formula; system; theory; remark; energy referenced to the polar Pca21 film [meV per formula unit]
(Y,Ta)-codoped HfO2 in the non-polar Pbcn phase, with Y on 6.25% and Ta on 6.25% of cation sites; Hf28Y2Ta2O64 SQS supercell, one configuration, matched to the polar phase's (001) plane at -2% biaxial strain, own lowest-energy orientation; r2SCAN+rVV10; not checked against measurements; 25.5
antipolar Pbca phase of Hf0.5Zr0.5O2; Hf16Zr16O64 SQS supercell, one configuration, matched to the polar phase's (011) plane at -3% biaxial strain, own lowest-energy orientation; DFT-LDA; not checked against measurements; -16.8
antipolar orthorhombic (Pbca) ZrO2 with Ga on 6.25% of the cation sites and compensating vacancies on 1.56% of the O sites; clamped to the polar phase's (111) plane at -1% biaxial strain, in its own lowest orientation, one quasi-random Zr30Ga2O63 cell; DFT (PBEsol); "not checked against measurements; the polar phase is strongly distorted"; 2.1
polar o-HfO2 with 6.25% of the cations replaced by Ca and 3.12% of the O sites left vacant as compensation; Hf30Ca2O62 SQS supercell, one configuration, matched to the polar phase's (111) plane at 0% biaxial strain, own lowest-energy orientation; r2SCAN meta-GGA; not checked against measurements; 0.0
monoclinic ZrO2 (P21/c) with uncompensated O vacancies on 1.56% of O sites; constrained to polar-phase (001) (ε_biaxial = 0%), own most stable orientation, Zr32O63 per cell; r2SCAN meta-GGA; not checked against measurements; -38.4
Gd-doped m-HfO2 (P21/c), 6.25 cat% Gd, with 1.56% compensating O vacancies; Hf30Gd2O63 SQS supercell, one configuration, matched to the polar phase's (001) plane at 0% biaxial strain, own lowest-energy orientation; r2SCAN+rVV10; not checked against measurements; -20.1
polar o-HfO2 with 12.5% of the cations replaced by Sc and 3.12% of the O sites left vacant as compensation; Hf28Sc4O62 SQS supercell, one configuration, matched to the polar phase's (001) plane at -2% biaxial strain, own lowest-energy orientation; DFT-LDA; not checked against measurements; -24.8
Sc-doped orthorhombic Pbcn HfO2 with 6.25% of cation sites doped and charge-compensating O vacancies on 1.56% of O sites; Hf30Sc2O63 SQS supercell, one configuration, matched to the polar phase's (001) plane at 0% biaxial strain, own lowest-energy orientation; r2SCAN+rVV10; not checked against measurements; 94.8
t-Hf0.5Zr0.5O2:Mg (P42/nmc) with 6.25% Mg on the cation sublattice and 3.12% charge-compensating V_O on the O sublattice; Hf15Zr15Mg2O62 SQS supercell, one configuration, matched to the polar phase's (111) plane at -2% biaxial strain, own lowest-energy orientation; r2SCAN meta-GGA; "the same calculation in r2SCAN+rVV10 missed its lab check; the tetragonal cell is distorted, and is tetragonal only on average"; -12.3
Ca-doped m-Hf0.5Zr0.5O2 (P21/c), 6.25 cat% Ca, with 3.12% compensating O vacancies; Hf15Zr15Ca2O62 SQS supercell, one configuration, matched to the polar phase's (111) plane at 0% biaxial strain, own lowest-energy orientation; r2SCAN+rVV10; "not checked against measurements; the monoclinic phase is strongly distorted"; 55.1
antipolar orthorhombic (Pbca) ZrO2 doped with 6.25 cat.% La, charge-compensated by oxygen vacancies on 1.56% of the O sites; Zr30La2O63 SQS supercell, one configuration, matched to the polar phase's (001) plane at +1% biaxial strain, own lowest-energy orientation; r2SCAN meta-GGA; not checked against measurements; -4.2
AFE Pbca HfO2 containing substitutional N (3.12% of anion sites) and compensating O vacancies (1.56% of O sites); constrained to polar-phase (001) (ε_biaxial = 0%), own most stable orientation, Hf32O61N2 per cell; DFT (PBEsol); not checked against measurements; -12.4
monoclinic HfO2 (P21/c) with uncompensated O vacancies on 3.12% of O sites; constrained to polar-phase (001) (ε_biaxial = +2%), own most stable orientation, Hf32O62 per cell; HSE06 on r2SCAN+rVV10 geometries; not checked against measurements; -85.3
aluminum and tantalum co-doped ZrO2, monoclinic P21/c polymorph, 6.25% and 6.25% of cation sites respectively; Zr28Al2Ta2O64 SQS supercell, one configuration, matched to the polar phase's (001) plane at -2% biaxial strain, own lowest-energy orientation; DFT (PBEsol); not checked against measurements; -45.8
polar o-ZrO2 with 12.5% of the cations replaced by Y and 3.12% of the O sites left vacant as compensation; Zr28Y4O62 SQS supercell, one configuration, matched to the polar phase's (111) plane at 0% biaxial strain, own lowest-energy orientation; HSE06 on r2SCAN+rVV10 geometries; "not checked against measurements; a more distorted form of the stress-free polar phase is lower"; 0.0
tetragonal P42/nmc HfO2 with Sn substituting 6.25% of the cations; Hf30Sn2O64 SQS supercell, one configuration, matched to the polar phase's (001) plane at 0% biaxial strain, own lowest-energy orientation; HSE06 on r2SCAN+rVV10 geometries; "the same calculation in r2SCAN+rVV10 missed its lab check; the tetragonal cell is distorted, and is tetragonal only on average"; 60.6